compound & case & functional & min. d(H–Cu), adsorbate H to surface Cu [Å] & largest C-H bond length change upon adsorption [Å] & largest C-N bond length change upon adsorption [Å] \\
\hline
NEt3 adsorbed on bare Cu(111) & adsorbed as the whole molecule, 1.14 per square nanometre & r2SCAN+rVV10 & 2.02 & 0.031 & -0.017 \\